{"compound": "Bi₂KLiO₆", "space_group": "#155", "method": "MACE-MPA-0+D3(BJ) (machine-learned potential)", "remark": "doubtful: the cell and its end members may not have kept one structure", "E_mix (ref. LiBiO₃ and KBiO₃, both R3̄c) [meV per atom]": 58.71}